Computed values

When Ru3Co2 [I4/mmm] (+2.4% uniaxial strain along [001]) is calculated with PBEsol+DMFT, the largest lasting moment of a d shell in the paramagnet is 0.545 μB, the largest instantaneous moment of a d shell is 1.589 μB and the mass enhancement of the quasiparticles is 1.653. We ran PBEsol+DMFT on Fe2Pt2PdNi [P4mm] and found that its largest lasting moment of a d shell in the paramagnet is 2.671 μB and its largest instantaneous moment of a d shell is 2.865 μB. When CuS [F-43m] is calculated with PBEsol+DMFT, the largest lasting moment of a d shell in the paramagnet is 0.032 μB, the largest instantaneous moment of a d shell is 0.556 μB and the mass enhancement of the quasiparticles is 1.042. We ran PBEsol+DMFT on YInRu2O7 [Imma] (remark: not the ground state) and found that its largest lasting moment of a d shell in the paramagnet is 1.713 μB and its largest instantaneous moment of a d shell is 2.098 μB. When MnZnF4 [P-1] is calculated with PBEsol+DMFT (remark: not the ground state), the largest lasting moment of a d shell in the paramagnet is 4.919 μB and the largest instantaneous moment of a d shell is 4.927 μB. When Ti2V2CN3 [Cmmm] is calculated with PBEsol+DMFT, the largest lasting moment of a d shell in the paramagnet is 0.396 μB, the largest instantaneous moment of a d shell is 1.800 μB and the mass enhancement of the quasiparticles is 1.460. When Co2Pt3Ni2 [I4mm] is calculated with PBEsol+DMFT, the largest lasting moment of a d shell in the paramagnet is 1.330 μB, the largest instantaneous moment of a d shell is 1.793 μB and the mass enhancement of the quasiparticles is 2.628. We ran PBEsol+DMFT on Mn3Fe2Pt [P3m1] (remark: not the ground state) and found that its largest lasting moment of a d shell in the paramagnet is 3.657 μB and its largest instantaneous moment of a d shell is 3.792 μB. We ran PBEsol+DMFT on paramelaconite (Cu4O3) (-2.4% biaxial strain in the (110) plane) and found that its largest lasting moment of a d shell in the paramagnet is 0.837 μB and its largest instantaneous moment of a d shell is 0.943 μB. We ran PBEsol+DMFT on TiTa4W5 [P4/mmm] and found that its largest lasting moment of a d shell in the paramagnet is 0.142 μB, its largest instantaneous moment of a d shell is 1.594 μB and its mass enhancement of the quasiparticles is 1.022. We ran PBEsol+DMFT on Ti3W [Immm] and found that its largest lasting moment of a d shell in the paramagnet is 0.165 μB, its largest instantaneous moment of a d shell is 1.647 μB and its mass enhancement of the quasiparticles is 1.162. When NiPbH6 [R-3m] (-1.2% biaxial strain in the (10-10) plane) is calculated with PBEsol+DMFT, the largest lasting moment of a d shell in the paramagnet is 0.000 μB and the largest instantaneous moment of a d shell is 1.001 μB.